Computed values

1. Nb4AlC2As in P-6m2: DFT (r2SCAN) enthalpy of formation -0.68 eV/atom
2. La6In2N in Fm-3m, (111) facet, film 11.6 angstroms in thickness: HISS density of states within about 0.2 eV of the Fermi energy 0.817 states/eV per atom
3. PdSnS in P213, (001) surface, 9.2 Å film: DFT (r2SCAN) EA 4.66 eV
4. RbBaBr3 in Pmmn, (100) facet, film 12.2 angstroms in thickness: DFT-LDA EA 1.93 eV
5. CsNaCd2Sb2 in P-3m1, substitutional Ge impurity at the Sb site, 1 in every 8 substituted: HSEsol density of states within about 0.4 eV of the Fermi energy 0.217 states/eV per atom
6. SrMgSi in Pnma, (100) facet, film 3.9 angstroms in thickness: DFT (r2SCAN) surface energy σ 0.96 J m⁻²
7. Ba5Ag in P4/mmm, (110) facet, film 11.7 angstroms in thickness: hybrid DFT (HSE06) (remark: doubtful: it includes the strain energy of another functional's geometry) surface energy σ 0.29 J m⁻²
8. Ta4MoC4 in I4/m: hybrid DFT (HSE06) density of states within about 0.2 eV of the Fermi energy 0.193 states/eV per atom
9. Ti2Mn4Al3 in P-3m1, neutral Ti vacancy, 36-atom cell, chemical potentials of the pure elements: BEEF-vdW (remark: doubtful: it includes the strain energy of another functional's geometry) energy of formation 2.81 eV
10. ordered In0.5Ga0.5Se in P3m1, neutral Se vacancy (site 2 of 4), simulation box of 32 atoms: r2SCAN+D3(BJ) mean radial shift ⟨Δr⟩ of the defect's first neighbours (negative if inward) -0.251 Å, largest displacement of a host atom 0.261 Å
11. Y2IrNiAl in Imm2, (100) facet, film 4.1 angstroms in thickness: DFT (PBEsol) WF 3.34 eV
12. Rh8Pt, slab cut parallel to the (110) plane, ~11 Å slab cut parallel to {100} of the cubic parent structure, with Co occupying the outermost Rh sites: hybrid DFT (HSE06) (remark: doubtful) WF 3.71 eV
13. TiAu in P4/mmm, neutral H interstitial, 32-atom cell: DFT (r2SCAN) density of states within about 0.4 eV of the Fermi energy 1.117 states/eV per atom
14. SrCa2Ag9 in C2/m, neutral interstitial Ca, 36-atom cell, chemical potentials of the pure elements: optB88-vdW (remark: doubtful: it includes the strain energy of another functional's geometry) energy of formation 1.97 eV
15. TaSn3S6Se2 in Pm, ultrathin sheet, layer count 2: optB86b-vdW (remark: doubtful) WF 5.51 eV
16. CrPd8 in I4/mmm, (100) surface, 12.3 Å film: hybrid DFT (HSE06) (remark: not the ground state) density of states within about 0.2 eV of the Fermi energy 0.544 states/eV per atom, spin polarization near EF 58.77 %, largest on-site spin moment 3.578 μ_B